Calculated properties

| Formula | Space group | Method | Remark | E<sub>form</sub> [eV/atom] |
|---|---|---|---|---|
| Ta3Nb4N7 | P3m1 | LDA | - | -1.58 |
| Al<sub>5</sub>Se<sub>8</sub> (aluminum selenide) | F-43m | PET-OMat-S (machine-learned potential) | - | -0.75 |
| Li2SrPH | Cmcm | GGA-PBEsol | - | -0.78 |
| RbNaZnS<sub>2</sub> (rubidium sodium zinc sulfide) | C2/c | GGA-PBEsol | - | -1.02 |
| HfNbSn2S8 | Pm | rVV10 | - | -0.92 |
| MnFe5Ni | R3m | r2SCAN+rVV10 | doubtful: it includes the strain energy of another functional's geometry | 0.10 |
| MnRuBi<sub>2</sub>P<sub>2</sub> (manganese ruthenium bismuth phosphide) | Pm | MACE-MPA-0 (machine-learned potential) | - | -0.13 |
| ordered CsCuCdSe<sub>1.5</sub>S<sub>0.5</sub> | Cm | HSE | - | -0.85 |
| Sc<sub>4</sub>TaP<sub>5</sub> (scandium tantalum phosphide) | Immm | r²SCAN | - | -1.48 |
| ordered GaTe<sub>0.625</sub>Se<sub>0.25</sub>S<sub>0.125</sub> | Pm | r2SCAN+D3(BJ) | - | -0.50 |
| ZrNiSi<sub>2</sub> (zirconium nickel silicide) | Cmcm | GGA-PBEsol | - | -0.84 |
| Tl<sub>3</sub>InSc<sub>4</sub>O<sub>8</sub> (thallium indium scandium oxide) | Pm | HSE | - | -2.42 |